compound & system & theory & effective coordination of Lu atoms & d_mean(Lu), bond length [angstrom] & effective coordination of Hf atoms & d_mean(Hf), bond length [angstrom] & effective coordination of Zr atoms & d_mean(Zr), bond length [angstrom] \\
\hline
antipolar orthorhombic (Pbca) Hf0.5Zr0.5O2 with Lu on 6.25% of the cation sites and compensating vacancies on 1.56% of the O sites & clamped to the polar phase's (111) plane at 0% biaxial strain, in its own lowest orientation, one quasi-random Hf15Zr15Lu2O63 cell & r2SCAN+rVV10 & 6.4 & 2.218 & 6.8 & 2.134 & 6.7 & 2.146 \\